Simulation summary

At the r²SCAN level, a neutral C vacancy (next to 6 Ti) in Ti2MoC2Si (space group P63mc) (48-atom cell, from the pure elements) shows a defect formation energy of 2.2 eV.
At the HSE06 level, Cd substituting for Zn (site 2 of 2) in MgSnZn2O4 (space group Cm) (1 in 8) (remark: doubtful: it includes the strain energy of another functional's geometry) shows a substitution energy of 0.7 eV.
According to EAM (force field), Cu4Pt5Pd (space group P2/m) has a transverse elastic wave velocity in the polycrystal of 1.808 km s⁻¹ and a θD^el of 254.0 K.
At the PBEsol level, ScLa2Te2S2(100) surface (space group I4/mmm) (9.5 Å thick film) shows a density of electronic states g(E) within roughly 0.2 eV on either side of the Fermi level of 0.613 states/eV per atom.
According to HSE06, TiTa2Ba3O9 (space group P-3m1) has a density of electronic states g(E) within roughly 0.4 eV on either side of the Fermi level of 0.186 states/eV per atom.
According to LDA, ordered AgTe0.5S0.5 (space group Cmc21) has a density of electronic states g(E) within roughly 0.4 eV on either side of the Fermi level of 0.162 states/eV per atom.
According to LDA, ZrIn2Te3(010) surface (space group C2/m) (6.4 Å thick film) has a surface energy of 0.8 J/m².
According to r²SCAN, a slab cut parallel to the (001) plane of Zn3Fe4 (~10 Å slab cut parallel to {100} of the cubic parent structure, with Ag occupying the outermost Zn sites) has a vacuum work function of 4.3 eV.